Calculated properties

interface formed by two C54-structured TiSi$_2$ (001) surfaces separated by a layer of oxygen (6.8 atoms/nm²), close-packed rows parallel across the stack, lowermost layer listed first, axes a, b, c in order of increasing length by r²SCAN (remark: this method missed its lab check; an idealized interface; the parted faces rebuild; a lower structure may exist) → W$_{sep}$,min 1.53 J/m^2
Σ13 (320)[001] symmetric tilt grain boundary in rutile SnO2 by r²SCAN (remark: not checked against measurements; may depend on the cell's size) → ideal work of separation 1.31 J/m^2
[1$\bar{1}$00]-tilt (11$\bar{2}$8) symmetric grain boundary in hexagonal close-packed zirconium by GGA-PBEsol (remark: not checked against measurements; the work of separation may be too high; may not be converged; may depend on the cell's size; the boundary is a wide layer) → ideal work of separation 3.28 J/m^2
CsCl-type RuSi(110) / 3.3 O atoms nm⁻² / CsCl-type RuSi(110), listed in order from bottom to top, close-packed rows aligned in plane by GGA-PBEsol (remark: the same calculation in r2SCAN missed its lab check; an idealized interface; the parted faces rebuild; a lower structure may exist) → W$_{sep}$,min 3.56 J/m^2
the fcc Ir(111) / 12.1 Cl atoms per nm² / fcc Ir(111) junction, listed from the bottom up, close-packed rows parallel, the two leads twinned by r²SCAN (remark: this method missed its lab check; an idealized interface; a small or negative work is unsure) → W$_{sep}$,min 0.05 J/m^2
asymmetric Σ3 (22$\bar{1}$)/(001) [1$\bar{1}$0] tilt boundary in diamond-cubic carbon by r²SCAN (remark: not checked against measurements; a lower structure may exist; may not be converged) → ideal work of separation 7.16 J/m^2
Σ11(441)/($\bar{2}$$\bar{2}$5)[1$\bar{1}$0] asymmetric tilt GB in fcc Ag by GGA-PBEsol (remark: not checked against measurements; a lower structure may exist; the work of separation may be too high; may not be converged; may depend on the cell's size) → ideal work of separation 1.89 J/m^2
Σ55 (756)[11-2] symmetric tilt grain boundary in bcc W by r²SCAN (remark: not checked against measurements) → ideal work of separation 5.07 J/m^2
(21$\bar{3}$4) twin boundary of MoP in its WC-type structure by r²SCAN (remark: not checked against measurements) → ideal work of separation 2.82 J/m^2
Σ9 (114)[1-10] symmetric tilt grain boundary in rock-salt TiC by GGA-PBEsol (remark: not checked against measurements) → ideal work of separation 3.79 J/m^2
(431) twin boundary in θ-CuAl2 by RPBE (remark: not checked against measurements) → ideal work of separation 1.68 J/m^2
Σ3 asymmetric [1$\bar{1}$0] tilt GB with boundary planes (110) and (114) in CsCl-type RhAl by GGA-PBEsol (remark: not checked against measurements) → ideal work of separation 3.24 J/m^2
Σ43 (761)[-111] symmetric tilt grain boundary in fcc Al by RPBE (remark: not checked against measurements; the work of separation may be too high) → ideal work of separation 1.46 J/m^2
C40 TaSi$_2$(0001)/C40 TaSi$_2$(0001) interface with 6.7 × 10¹⁴ Cl atoms/cm², listed in order from bottom to top, close-packed rows aligned in plane by r²SCAN (remark: this method missed its lab check; an idealized interface; the parted faces rebuild) → W$_{sep}$,min 0.57 J/m^2
the Σ55 (756)[11-2] symmetric tilt grain boundary in fcc Cu by GGA-PBEsol (remark: not checked against measurements) → ideal work of separation 2.82 J/m^2
(10$\bar{1}$2) twin interface in WC with the WC-type structure by GGA-PBEsol (remark: not checked against measurements) → ideal work of separation 7.34 J/m^2
(100) twin plane in monoclinic ZrO$_2$ by HSE (remark: not checked against measurements) → ideal work of separation 3.19 J/m^2
Σ9 (114)[1-10] symmetric tilt grain boundary in diamond-cubic Ge by r²SCAN (remark: not checked against measurements; a lower structure may exist; may depend on the cell's size; the boundary is a wide layer) → ideal work of separation 2.03 J/m^2
the Σ29 (730)[001] symmetric tilt grain boundary in bcc Nb by GGA-PBEsol (remark: not checked against measurements; may depend on the cell's size) → ideal work of separation 3.76 J/m^2
B20 CoSi(001)/B20 CoSi(001) interface with 28.6 × 10¹⁴ O atoms/cm², listed in order from bottom to top, close-packed rows aligned in plane by r²SCAN (remark: this method missed its lab check; an idealized interface; the parted faces rebuild; a lower structure may exist) → W$_{sep}$,min 0.87 J/m^2
the Σ3 (771)/(113)[1-10] asymmetric tilt grain boundary in rock-salt MgO by GGA-PBEsol (remark: not checked against measurements) → ideal work of separation 2.58 J/m^2
Σ51 (551)[1-10] symmetric tilt grain boundary in rock-salt TaC by r²SCAN (remark: not checked against measurements) → ideal work of separation 5.09 J/m^2
(11-23) twin boundary in corundum Al2O3 by HSE (remark: not checked against measurements; the cut leaves faces that lie above the crystal's plain ones) → ideal work of separation 2.72 J/m^2
interlayer of boron (8.2 atoms/nm²) sandwiched between Si-terminated (111) surfaces of fluorite-structure CoSi$_2$, sequence given from the bottom, parallel close-packed rows, twinned leads by RPBE (remark: the same calculation in r2SCAN missed its lab check; an idealized interface; the parted faces rebuild) → W$_{sep}$,min 2.29 J/m^2
the Si-terminated fluorite NiSi2(111) / 8 Cl atoms per nm² / Si-terminated fluorite NiSi2(111) junction, listed from the bottom up, close-packed rows parallel, the two leads aligned by RPBE (remark: the same calculation in r2SCAN missed its lab check; an idealized interface; a small or negative work is unsure) → W$_{sep}$,min -0.06 J/m^2
(103) twin plane in monoclinic HfO$_2$ by r²SCAN (remark: not checked against measurements; a lower structure may exist; may depend on the cell's size) → ideal work of separation 2.19 J/m^2
(11$\bar{2}$8) twin boundary of TaN in its WC-type structure by GGA-PBEsol (remark: not checked against measurements) → ideal work of separation 4.67 J/m^2
[1$\bar{2}$10]-tilt (20$\bar{2}$5) symmetric grain boundary in hexagonal close-packed ruthenium by RPBE (remark: not checked against measurements) → ideal work of separation 4.32 J/m^2
the Σ3 (110)/(114)[1-10] asymmetric tilt grain boundary in rock-salt TiN by r²SCAN (remark: not checked against measurements) → ideal work of separation 3.54 J/m^2
the Σ21 (541)[-111] symmetric tilt grain boundary in bcc Ta by GGA-PBEsol (remark: not checked against measurements; may depend on the cell's size) → ideal work of separation 4.38 J/m^2
the Σ11 (77-1)/(-5-57)[1-10] asymmetric tilt grain boundary in fcc Rh by GGA-PBEsol (remark: not checked against measurements; the work of separation may be too high; may not be converged) → ideal work of separation 4.15 J/m^2
the C11b WSi2(110) / 7.1 C atoms per nm² / C11b WSi2(110) junction, listed from the bottom up, close-packed rows parallel by RPBE (remark: the same calculation in r2SCAN missed its lab check; an idealized interface; the parted faces rebuild; a lower structure may exist) → W$_{sep}$,min 2.86 J/m^2